Compound; Case; Method; Remark; Change in nitrogen 1s binding energy from that of nitrogen bonded to oxygen and cobalt in Co(CO)3(NO) vapor [eV]
hydroxylated m-HfO2(-111) slab with 2.3 singly coordinated and 2.3 bridge-bonded OH groups per nm² of surface; "N atom (in C2CoNO3; bonded to O and Co) of the adsorbed product of the step Co(CO)3(NO) → Co(CO)2(NO)* + CO, coverage 0.76 × 10¹⁴ cm⁻²"; PBEsol ΔSCF on r2SCAN+rVV10 geometries; "not checked against measurements; the product may have lower forms; less sure, as electrons probably drifted into a level that the hole pulls down"; -1.88